Simulation summary

| compound | system | functional | remark | harmonic wavenumber (intensity-weighted mean) [cm-1] |
|---|---|---|---|---|
| SiO2(101) (α-cristobalite, 4.9 single silanols/nm²) | band of the antisymmetric C-H stretch of CH3 bonded to N (the highest in wavenumber of 3 such; 3 modes per cell) at the reacting site after the step Hf-O-H* + SiH(NMe2)3 → Hf-O-SiH(NMe2)2* + HNMe2 (earlier: HfCl4 binds at O-H and loses Cl as HCl, then H2O replaces the grafted group's Cl with OH, releasing HCl (three times)), 1.6 nm² surface cell | DFT (PBEsol) | such values missed their lab check in r2SCAN+rVV10; the product may have lower forms | 3034 |